compound, symmetry, theory, result
NaBaPtF, "P4/nmm, No. 129", DFT-HSE06, formation energy per atom -1.7 eV atom⁻¹
BaSr2Ti2O7, I4/mmm, DFT-r2SCAN, net magnetization 0.0 μB per atom